First-principles data

Compound & Symmetry & Theory & Volume per atom [Å3/atom] \\
\hline
aluminium orthovanadate & Cmcm & DFT-PBEsol & 10.8 \\
CoS$_{2}$Cl$_{2}$ & C2/m & DFT-r2SCAN & 20.9 \\
DyAgSi & P$\bar{6}$2m & MACE-MPA-0 (machine-learned potential) & 20.1 \\
Zn$_{2}$CdS$_{3}$ & Cmc2$_{1}$ & DFT-r2SCAN & 21.3 \\
Hf$_{9}$Ti$_{3}$Ga$_{4}$N$_{2}$ & I4mm & DFT-PBEsol & 17.0 \\
LaC8 & P6/mmm & DFT-r2SCAN & 11.3 \\
Cs$_{2}$SnBr$_{4}$I$_{2}$ & I4/mmm & DFT-r2SCAN & 40.1 \\
Sr2Sn3O8 & C2/m & DFT-PBEsol & 14.9 \\